DFT-LDA gives Ba2TaNbO6 [#225] an electronic DOS in a window of about ±0.4 eV centered on the Fermi energy of 0.246 states/eV per atom.

HSE06 hybrid DFT gives SrPtO3 [Imma] (+2% biaxial strain in the (100) plane) a calculated energy band gap of 1.43 eV.

r2SCAN+SOC predicts that Hf2AlC [#12] has a V/N of 16.5 A^3/atom.

DFT-LDA predicts that Pt3Ag2 [#164] has an E_form of -0.01 eV atom⁻¹.

r2SCAN meta-GGA gives Hf2SnPtS8 [#12] (remark: doubtful) an orientationally averaged effective hole mass (harmonic average) of 0.746 m_e.

PET-MAD-S 1.6 (machine-learned potential) predicts that ZnAl2GeN4 [I-42m] has a V/N of 10.9 A^3/atom.

HSE06 hybrid DFT gives CaLa2PtAl3Ge2 [#38] an electronic DOS in a window of about ±0.2 eV centered on the Fermi energy of 0.363 states/eV per atom.

optB86b-vdW predicts that CaAlAs [#139] has a calculated energy band gap of 0.00 eV.